First-principles data

compound	system	method	remark	standard Gibbs energy change at 25 °C [kJ/mol]
aqueous conversion of [La(H2PO4)(H2O)8]²⁺ (tricapped trigonal prismatic, singlet, ligand bound by 1 phosphoryl O, protonated at phosphoryl O ×2) to [La(H2PO4)(H2O)7]²⁺ (square antiprismatic, singlet, ligand bound by 1 phosphoryl O, protonated at phosphoryl O ×2)	balanced by liquid water; ligand, in any protonation state: phosphate	LC-ωPBE-D3(BJ)/SMD//B3LYP-D4 with no outer waters	not checked against measurements	-6.6
aqueous conversion of [MoO2(C3H2O4)(OH)(H2O)]⁻ (distorted octahedral, singlet, ligand bound by 2 carboxyl O) to [MoO3(C3H3O4)]⁻ (tetrahedral, singlet, ligand bound by 1 carboxyl O, protonated at carboxyl O)	balanced by liquid water; ligand, in any protonation state: malonate	r2SCAN-D4/SMD//B3LYP-D4 with no outer waters	not checked against measurements	7.7
the aqueous conversion of [Ge(C6H4O2)(OH)2(H2O)] (trigonal bipyramidal, singlet, ligand bound by 2 phenolic O) to [Ge(C6H5O2)(OH)3] (tetrahedral, singlet, ligand bound by 1 phenolic O, protonated at phenolic O)	balanced by liquid water; ligand, in any protonation state: catecholate	LC-ωPBE-D3(BJ)/SMD//B3LYP-D4 with no outer waters	not checked against measurements	5.7
aqueous conversion of [SbF2(OH)3]²⁻ (roughly square pyramidal, singlet) to [SbOF2(OH)]²⁻ (seesaw, singlet)	water in the balanced reaction taken as liquid	LC-ωPBE-D3(BJ)/SMD//B3LYP-D4 with no outer waters	not checked against measurements	15.1
aqueous conversion of [Zr(O2)(OH)3(H2O)]⁻ (roughly trigonal prismatic, singlet, ligand bound by 2 O) to [Zr(HO2)(OH)4]⁻ (trigonal prismatic, singlet, ligand bound by 1 O and 1 OH, protonated at coordinated O)	balanced by liquid water; ligand, in any protonation state: peroxide	LC-ωPBE-D3(BJ)/SMD//B3LYP-D4 with no outer waters	not checked against measurements	13.0
aqueous conversion of [NiCl2(OH)(H2O)3]⁻ (octahedral, triplet) to [NiCl2(OH)(H2O)2]⁻ (square pyramidal, triplet)	water in the balanced reaction taken as liquid	ωB97M-V/SMD//B3LYP-D4 with no outer waters	not checked against measurements	1.3
the aqueous conversion of [Ce(H2PO4)(OH)(H2O)6]²⁺ (dodecahedral, singlet, ligand bound by 1 phosphoryl O, protonated at phosphoryl O ×2) to [Ce(H2PO4)(OH)(H2O)7]²⁺ (tricapped trigonal prismatic, singlet, ligand bound by 1 phosphoryl O, protonated at phosphoryl O ×2)	balanced by liquid water; ligand, in any protonation state: phosphate	r2SCAN-D4/SMD//B3LYP-D4 with no outer waters	not checked against measurements	7.7
the aqueous conversion of [Sn(HO2)(OH)4(H2O)]⁻ (octahedral, singlet, ligand bound by 1 O, protonated at O) to [Sn(HO2)(OH)4]⁻ (trigonal bipyramidal, singlet, ligand bound by 1 O, protonated at O)	balanced by liquid water; ligand, in any protonation state: peroxide	PBE0-D3(BJ)/SMD//B3LYP-D4 with no outer waters	not checked against measurements	-5.5
aqueous conversion of [Ni(NO3)2(H2O)4] (octahedral, triplet, ligand bound by 2 O) to [Ni(NO3)2(H2O)3] (octahedral, triplet, ligand bound by 3 O)	balanced by liquid water; ligand, in any protonation state: nitrate	LC-ωPBE-D3(BJ)/SMD//B3LYP-D4 with no outer waters	not checked against measurements	0.0
aqueous conversion of [Zn(H2PO4)(H2O)5]⁺ (octahedral, singlet, ligand bound by 1 phosphoryl O, protonated at phosphoryl O ×2) to [Zn(H2PO4)(H2O)4]⁺ (trigonal bipyramidal, singlet, ligand bound by 1 phosphoryl O, protonated at phosphoryl O ×2)	balanced by liquid water; ligand, in any protonation state: phosphate	r2SCAN-D4/SMD//B3LYP-D4 with no outer waters	not checked against measurements	14.7
aqueous conversion of [Ag(SO4)(H2O)3]⁻ (distorted tetrahedral, singlet, ligand bound by 1 sulfuryl O) to [Ag(SO4)(H2O)]⁻ (linear, singlet, ligand bound by 1 sulfuryl O)	balanced by liquid water; ligand, in any protonation state: sulfate	PBE0-D3(BJ)/SMD//B3LYP-D4 with no outer waters	not checked against measurements; a structure keeps a stray imaginary mode	-2.2
aqueous conversion of [CrO2Cl2(H2O)2] (distorted octahedral, singlet) to [CrO2Cl2] (tetrahedral, singlet)	water in the balanced reaction taken as liquid	PBE0-D3(BJ)/SMD//B3LYP-D4 with no outer waters	not checked against measurements	-30.9